Simulation summary

Task: estimate the HSE12 result for the (001) surface of LaPb in I41/amd (16.6 Å film) (remark: doubtful: it includes the strain energy of another functional's geometry).
Answer: surface energy 0.52 J/m²

Task: estimate the r²SCAN result for the CuNi (001) surface in C2/m, monoclinic (thickness t = 11.5 Å).
Answer: net moment 0.22 μB per atom

Task: estimate the GGA-PBEsol result for the (101) surface of BaCo2N2 in I4/mcm (5.0 Å film) (remark: doubtful).
Answer: density of states within about 0.2 eV of the Fermi level 0.670 states/eV per atom

Q: What does r²SCAN give for the (101) surface of CuGa2Te4 in I-42m (5.2 Å film)?
A: The density of states within about 0.2 eV of the Fermi level is 1.107 states/eV per atom.